- monoclinic (P21/c) ZrO2 with Ce on 6.25% of the cation sites, clamped to the polar phase's (001) plane at -3% biaxial strain, in its own lowest orientation, one quasi-random Zr30Ce2O64 cell: HSE06 on r2SCAN+rVV10 geometries (remark: not checked against measurements; the monoclinic phase is strongly distorted) energy relative to the polar Pca21 film -42.1 meV per formula unit
- Ga-doped antipolar orthorhombic Pbca Hf0.5Zr0.5O2 with 6.25% Ga on the cation sites and 1.56% charge-compensating O vacancies on the O sites, in-plane lattice fixed to the polar phase's (111) plane at -1% biaxial strain, most stable orientation of this phase, one Hf15Zr15Ga2O63 special quasirandom structure: r2SCAN meta-GGA (remark: not checked against measurements) energy relative to the polar Pca21 film -0.9 meV per formula unit
- tetragonal-phase HfO2 with space group P42/nmc, coherent with the (001) plane of the polar phase at -1% biaxial strain, in its own most stable orientation: r2SCAN meta-GGA (remark: the same calculation in r2SCAN+rVV10 missed its lab check) energy relative to the polar Pca21 film 84.7 meV per formula unit
- Ba-substituted polar orthorhombic ZrO2 with Ba on 3.12% of cation sites and 1.56% of the O sites vacant to compensate it, in-plane lattice fixed to the polar phase's (111) plane at -3% biaxial strain, most stable orientation of this phase, one Zr31BaO63 special quasirandom structure: r2SCAN meta-GGA (remark: not checked against measurements) energy relative to the polar Pca21 film 0.0 meV per formula unit